Simulation summary

crystal & case & functional & Si-H Wiberg bond order (bond to the leaving group) & intrinsic atomic orbital charge on the central Si [e] & intrinsic atomic orbital charge on the leaving H [e] & Si-O Wiberg bond order (new bond) \\
\hline
the intermediate in the aqueous oxidation of the Si-H bond of SiH-H on an edge of a ten-atom cage cut from silicon and capped with H, as on a (100) face (a cluster model of silicon) by ClO⁻ & 3 further explicit waters, etchant at 1 mol/L, multistep oxidation; at this point: adduct & ωB97M-V/SMD//B3LYP-D4 & 0.93 & 0.36 & -0.13 & 0.15 \\